Simulation summary

- WHfO4 (C2/m, monoclinic): PBEsol density of states within about 0.4 eV of the Fermi level 0.313 states/eV per atom
- BiSbSe3, sheet, uniaxial strain of +1% parallel to the shortest primitive vector: LDA (remark: doubtful) ionization energy 5.96 eV
- NiPtCu6 (P4/mmm, tetragonal): PBE+rVV10L calculated band gap 0.00 eV
- MoTaSe3Te (P3m1, trigonal): SCAN (remark: doubtful: it includes the strain energy of another functional's geometry) formation energy -0.57 eV per atom
- SnSi7 (P-43m, cubic), +0.5% uniaxial deformation along [110]: HSE06@PBE calculated smallest direct gap 0.709 eV
- K2AgMnF6 (Fm-3m): PBEsol density 3.854 g/cm³, mean distance to the nearest neighbour 2.189 Å, lattice constant a 8.489 Å, mean distance from the K site to its 12 nearest neighbours 3.007 Å
- BeGeSb2 (R3m, rhombohedral): LDA formation energy 0.09 eV per atom
- MnVAs2Br2 (Pm): PBE largest spin moment on one atom 2.939 μB
- NbS2Cl2 (C2/m, monoclinic), -0.8% uniaxial deformation along [100]: PBE+D3(BJ) (remark: doubtful) electron effective mass 1.60 electron masses
- Ti3HfO8 (P3m1, trigonal): SevenNet-l3i5 (machine-learned potential) volume 26.0 Å³ per atom
- VHfCN (R3m, rhombohedral): r2SCAN volume 10.4 Å³ per atom
- Sc2InN3 (P-3m1, trigonal): MACE-MPA-0 (machine-learned potential) formation energy -1.19 eV per atom
- ZrTiO4 (Cm), -0.8% uniaxial strain along [010]: PBEsol energy relative to the unstrained cell 0.561 meV/atom, uniaxial stress, positive in tension -1.445 GPa
- Mg2GeSnO6 (Cc, monoclinic): AM05 electron effective mass 0.36 electron masses
- PbCdLi2 (F-43m, cubic): LAK formation energy -0.23 eV per atom
- In2Sc3Sr3C2 (P-4m2, tetragonal): LDA volume 22.9 Å³ per atom